SnGe(10-11) surface (space group No. 194), slab thickness 10.9 Å, H-passivated by r2SCAN+SOC (remark: doubtful: it includes the strain energy of another functional's geometry) -> surface formation energy with respect to the bulk and H2 molecules 0.418 J/m2
SnGe2(001) surface (space group No. 141), slab thickness 9.0 Å, H-passivated by r2SCAN meta-GGA -> surface formation energy with respect to the bulk and H2 molecules 0.496 J/m2
Ge5Si(010) surface (space group No. 11), slab thickness 4.0 Å, H-passivated by SCAN (remark: doubtful: it includes the strain energy of another functional's geometry) -> surface formation energy with respect to the bulk and H2 molecules 0.309 J/m2
SnSi2Ge3(100) surface (space group No. 12), slab thickness 17.2 Å, H-passivated by DFT-LDA (remark: doubtful: it includes the strain energy of another functional's geometry) -> surface formation energy with respect to the bulk and H2 molecules 0.190 J/m2
SiSn(001) surface (space group No. 69), slab thickness 16.4 Å, H-passivated by r2SCAN meta-GGA -> surface formation energy with respect to the bulk and H2 molecules 0.818 J/m2
SnGe5 (space group P21/m), (001) surface, 10.1 Å film, hydrogen-capped by MS0 (remark: doubtful: it includes the strain energy of another functional's geometry) -> surface formation energy with respect to the bulk and H2 molecules 0.168 J/m2
Ge(101) surface (space group No. 136), slab thickness 9.7 Å, H-passivated by rev-vdW-DF2 (remark: doubtful: it includes the strain energy of another functional's geometry) -> surface formation energy with respect to the bulk and H2 molecules 0.426 J/m2
Ge2Si(110) surface (space group No. 36), slab thickness 11.8 Å, H-passivated by MACE-MPA-0 (machine-learned potential) -> surface formation energy with respect to the bulk and H2 molecules 0.234 J/m2
gray tin (Sn), (311) surface plane, slab thickness 5.9 Å, H-passivated by SCAN+rVV10 -> surface formation energy with respect to the bulk and H2 molecules 0.716 J/m2
Si(110) surface (space group No. 12), slab thickness 10.8 Å, H-passivated by PET-MAD-S 1.6 (machine-learned potential) -> surface formation energy with respect to the bulk and H2 molecules 0.163 J/m2
Sn2GeSi(010) surface (space group No. 40), slab thickness 12.1 Å, H-passivated by PET-OMat-S (machine-learned potential) (remark: doubtful: the cell's symmetry or starting geometry may have kept it from a lower structure) -> surface formation energy with respect to the bulk and H2 molecules 0.397 J/m2